LC-ωPBE-D3(BJ)/SMD//B3LYP-D4 run on aqueous Si-O scission with OH⁻ as the etching species (Si(OH)2F-OSi(OH)3 cluster for SiO2), microsolvated by 3 extra waters, 1 mol/L etchant, associative route (remark: this method missed its lab check) finished: relative Gibbs energy of the pre-reactive complex (25 °C, separated reactants as zero) = -30.4 kJ mol⁻¹, relative Gibbs energy of TS1 (Si-O bond forming and H transfer, 25 °C, separated reactants taken as zero) = -1.2 kJ mol⁻¹, Gibbs free energy of the intermediate (adduct) relative to the separated reactants at 25 °C = -34.0 kJ mol⁻¹, G_rel(TS2) at 25 °C (Si–O bond rupture, isolated reactants = 0) = 9.8 kJ mol⁻¹, G(product complex) − G(separated reactants) at 25 °C = -14.8 kJ mol⁻¹
LC-ωPBE-D3(BJ)/SMD//B3LYP-D4 run on aqueous Ga-As scission with HF2⁻ as the etching species (Ga(OH)2(H2O)-AsH2 cluster for GaAs), microsolvated by 3 extra waters, 1 mol/L etchant, metal binds the entering ligand first (remark: this method missed its lab check; includes the metal's uptake of water; the metal may hold too few waters) finished: relative Gibbs energy of the pre-reactive complex (25 °C, separated reactants as zero) = -2.7 kJ mol⁻¹, Gibbs free energy change at 25 °C from the separated reactants to transition state 1 (Ga-F bond-forming step) = 29.5 kJ mol⁻¹, Gibbs free energy at 25 °C of intermediate Int1 (after the metal binds a new ligand other than water, before bond cleavage) referenced to the infinitely separated reactants = -8.7 kJ mol⁻¹, G(TS2) − G(separated reactants) for H transfer at 25 °C = 33.9 kJ mol⁻¹, G_rel of intermediate 2 after coordination of a new non-water ligand to the metal and before bond cleavage (25 °C, reference: separated reactants) = 22.3 kJ mol⁻¹, G(product complex) − G(separated reactants) at 25 °C = -24.1 kJ mol⁻¹
ωB97M-V/SMD//B3LYP-D4 run on HF-assisted hydrolysis of the Si–N bond in the silicon nitride cluster model Si(NHSiH3)2F-NHSiH3 in aqueous solution, microsolvated by 3 extra waters, 1 mol/L etchant, associative route (remark: this method missed its lab check) finished: relative Gibbs energy of the pre-reactive complex (25 °C, separated reactants as zero) = 30.2 kJ mol⁻¹, Gibbs free energy change at 25 °C from the separated reactants to transition state 1 (Si-O bond-forming step) = 50.5 kJ mol⁻¹, Gibbs energy change from the separated reactants to the first intermediate (adduct) at 25 °C = 45.0 kJ mol⁻¹, relative Gibbs energy of TS2 (2 H transfers, 25 °C, separated reactants = 0) = 58.5 kJ mol⁻¹, Gibbs free energy change from the separated reactants to the second intermediate, an adduct, at 25 °C = 18.8 kJ mol⁻¹, Gibbs energy ΔG at 25 °C of the third intermediate (an adduct) referenced to infinitely separated reactants = 21.9 kJ mol⁻¹
LC-ωPBE-D3(BJ)/SMD//B3LYP-D4 run on Ge-Ge bond oxidation by HO2⁻ in water (Ge cluster model Ge(GeH3)2F-GeH3), with 3 extra water molecules treated explicitly, 1 mol L⁻¹ etchant, oxidation via a multistep mechanism (remark: this method missed its lab check) finished: relative Gibbs energy of the pre-reactive complex (25 °C, separated reactants as zero) = 16.7 kJ mol⁻¹, Gibbs free energy of the intermediate (adduct) relative to the separated reactants at 25 °C = -4.5 kJ mol⁻¹, ΔG(isolated reactants → TS2) at 25 °C (Ge-O forms while Ge-Ge and O-O break in TS2) = 103.7 kJ mol⁻¹, G(product complex) − G(separated reactants) at 25 °C = -368.4 kJ mol⁻¹
ωB97M-V/SMD//B3LYP-D4 run on the aqueous cleavage of the Si-N bond of Si(NH2)2(OH)-NHSiH3 (a cluster model of silicon nitride) by HF2⁻, 3 further explicit waters, etchant at 1 mol/L, associative path (remark: this method missed its lab check) finished: relative Gibbs energy of the pre-reactive complex (25 °C, separated reactants as zero) = 16.3 kJ mol⁻¹, Gibbs free energy change at 25 °C from the separated reactants to transition state 1 (Si-F bond-forming step) = 38.9 kJ mol⁻¹, Gibbs energy change from the separated reactants to the first intermediate (adduct) at 25 °C = -33.8 kJ mol⁻¹, Gibbs free energy change from the separated reactants to the second intermediate, an adduct, at 25 °C = 48.1 kJ mol⁻¹, Gibbs energy ΔG at 25 °C of the third intermediate (an adduct) referenced to infinitely separated reactants = 8.7 kJ mol⁻¹, G(product complex) − G(separated reactants) at 25 °C = -47.2 kJ mol⁻¹
r2SCAN-D4/SMD//B3LYP-D4 run on aqueous Ge-Si scission with OH⁻ as the etching species (Ge(SiH3)F2-SiH3 cluster for SiGe), microsolvated by 3 extra waters, 1 mol/L etchant, associative route (remark: this method missed its lab check) finished: relative Gibbs energy of the pre-reactive complex (25 °C, separated reactants as zero) = 19.3 kJ mol⁻¹, Gibbs free energy of the intermediate (adduct) relative to the separated reactants at 25 °C = -44.4 kJ mol⁻¹, free-energy change from the separated reactants to the second transition state (Ge–Si bond scission accompanied by hydrogen transfer) at 25 °C = 65.1 kJ mol⁻¹, G(product complex) − G(separated reactants) at 25 °C = -74.8 kJ mol⁻¹
ωB97M-V/C-PCM//B3LYP-D4 run on silicon nitride wet-etch step in which aqueous HF with acetic acid breaks the Si-N bond of the model cluster Si(NH2)2(OH)-NHSiH3, 3 extra explicit H2O, [preassociated etchant] = 1 M, associative mechanism (remark: this method missed its lab check) finished: relative Gibbs energy of the pre-reactive complex (25 °C, separated reactants as zero) = -13.1 kJ mol⁻¹, Gibbs free energy change at 25 °C from the separated reactants to transition state 1 (Si-F bond-forming step) = 13.3 kJ mol⁻¹, Gibbs energy change from the separated reactants to the first intermediate (adduct) at 25 °C = -37.3 kJ mol⁻¹, Gibbs free energy change from the separated reactants to the second intermediate, an adduct, at 25 °C = -57.1 kJ mol⁻¹, relative Gibbs energy of the third transition state (Si-O bond formation, 25 °C, separated reactants = 0) = -24.2 kJ mol⁻¹, Gibbs energy ΔG at 25 °C of the third intermediate (an adduct) referenced to infinitely separated reactants = -47.6 kJ mol⁻¹
ωB97M-V/C-PCM//B3LYP-D4 run on aqueous cleavage of the Sn-O bond of Sn(OH)3-OIn(OH)2(H2O) (a cluster model of an oxide of In, Ga, Zn or Sn, such as IGZO or ITO) by oxalic acid, microsolvated by 3 extra waters, 1 mol/L etchant, metal binds the entering ligand first (remark: this method missed its lab check; includes the metal's uptake of water; the metal may hold too few waters; forms with a further bridge, which can be much lower, were left out) finished: relative Gibbs energy of the pre-reactive complex (25 °C, separated reactants as zero) = 1.9 kJ mol⁻¹, ΔG of the intermediate vs. separated reactants (bond intact, new ligand other than H2O on the metal, 25 °C) = -63.9 kJ mol⁻¹, G_rel(TS2) at 25 °C (Sn–O bond rupture, isolated reactants = 0) = 11.0 kJ mol⁻¹, G(product complex) − G(separated reactants) at 25 °C = -2.0 kJ mol⁻¹
ωB97M-V/SMD//B3LYP-D4 run on aqueous cleavage of the Si-Si bond of SiH(OH)-SiH2 in the ring SiH(OH)(SiH2)3 (a cluster model of amorphous silicon) by F⁻, microsolvated by 3 extra waters, 1 mol/L etchant, associative route (remark: this method missed its lab check) finished: relative Gibbs energy of the pre-reactive complex (25 °C, separated reactants as zero) = 19.9 kJ mol⁻¹, Gibbs free energy change at 25 °C from the separated reactants to transition state 1 (Si-F bond-forming step) = 34.3 kJ mol⁻¹, Gibbs energy change from the separated reactants to the first intermediate (adduct) at 25 °C = 18.4 kJ mol⁻¹, G_rel of intermediate 2 after bond scission and attachment of a new group to the center (25 °C, reference: separated reactants) = -11.8 kJ mol⁻¹, ΔG(TS3, H transfer) vs. separated reactants at 25 °C = 5.5 kJ mol⁻¹, G(product complex) − G(separated reactants) at 25 °C = -105.6 kJ mol⁻¹
ωB97M-V/C-PCM//B3LYP-D4 run on aqueous oxidation of the Si-H bond of Si(AsH2)(SiH3)(OH)-H (a cluster model of silicon with arsenic) by HO2⁻, with 3 extra water molecules treated explicitly, 1 mol L⁻¹ etchant, oxidation via a multistep mechanism (remark: this method missed its lab check) finished: relative Gibbs energy of the pre-reactive complex (25 °C, separated reactants as zero) = -18.3 kJ mol⁻¹, Gibbs free energy change at 25 °C from the separated reactants to transition state 1 (Si-O bond-forming step) = 11.7 kJ mol⁻¹, Gibbs free energy of the intermediate (adduct) relative to the separated reactants at 25 °C = -21.4 kJ mol⁻¹, G(product complex) − G(separated reactants) at 25 °C = -455.7 kJ mol⁻¹
ωB97M-V/SMD//B3LYP-D4 run on hydrolysis of the Si-Si bond in SiH(SiH3)F-SiH3 (a cluster model of silicon) in aqueous solution, pure water, 3 explicit water molecules added, via the associative pathway (remark: this method missed its lab check) finished: relative Gibbs energy of the pre-reactive complex (25 °C, separated reactants as zero) = 15.7 kJ mol⁻¹, Gibbs free energy of the intermediate (adduct) relative to the separated reactants at 25 °C = 71.5 kJ mol⁻¹, G_rel of TS2 (Si–Si scission + 2 H transfers, 25 °C, zero at isolated reactants) = 91.3 kJ mol⁻¹, G(product complex) − G(separated reactants) at 25 °C = -84.7 kJ mol⁻¹
ωB97M-V/C-PCM//B3LYP-D4 run on aqueous cleavage of the Si-O bond of Si(OH)3-OSO2OH (a cluster model of SiO2 in sulfuric acid) by acid hydrolysis with H3O⁺, microsolvated by 3 extra waters, 1 mol/L etchant, associative route (remark: this method missed its lab check; probably too high, as the hydronium must stay beside the bond) finished: relative Gibbs energy of the pre-reactive complex (25 °C, separated reactants as zero) = 25.4 kJ mol⁻¹, Gibbs free energy change at 25 °C from the separated reactants to transition state 1 (Si-O bond-forming step) = 48.0 kJ mol⁻¹, Gibbs free energy of the intermediate (adduct) relative to the separated reactants at 25 °C = 49.3 kJ mol⁻¹, free-energy change from the separated reactants to the second transition state (Si–O bond scission accompanied by hydrogen transfer) at 25 °C = 47.7 kJ mol⁻¹, G(product complex) − G(separated reactants) at 25 °C = 18.3 kJ mol⁻¹